Simulation summary

Crystal & Symmetry & System & Functional & Density of states within about 0.4 eV of the Fermi level [states/eV per atom] & Energy relative to the unstrained cell [meV/atom] & Uniaxial stress, positive in tension [GPa] \\
\hline
Sn$_{4}$S$_{5}$Se$_{2}$Te & #156 & -0.75% [11$\bar{2}$0] uniaxial strain & rev-vdW-DF2 & 0.191 & 0.341 & -0.589 \\